Simulation summary

Formula; Space group; Theory; Calculated E_g [eV]
GaAl5PSb2As3; Pm; HSE06@PBE; 1.21